Sc2Ga2Al [P4/mbm], neutral aluminum monovacancy (V_{Al}), 30 atoms/cell; DFT-r2SCAN; N(E) within ~0.4 eV of EF: 0.478 states/eV per atom
Mo4SeTe7 [Cm], neutral molybdenum monovacancy (V_{Mo}) (site 4 of 4), 24-atom simulation cell, with respect to the elemental phases; r2SCAN+rVV10; defect formation energy: 3.48 eV
La4FeOsRh2Si8 [Cm]; DFT-PBEsol; N(E) within ~0.4 eV of EF: 0.451 states/eV per atom; energy of mixing ΔE_mix (reference states: La2FeRhSi4 and La2OsRhSi4, both in space group Amm2): -1.238 meV atom⁻¹
InAlTe3 [P21/c], (0 1 0) slab, 8.1 Å thick film; HSE12+SOC; IP: 5.97 eV